Computed values

1. ScPt5Ge (space group P4/mmm, No. 123): r2SCAN computed energy band gap 0.00 eV
2. LaNi2GeP (space group P4/nmm, No. 129): HSE06 computed energy band gap 0.00 eV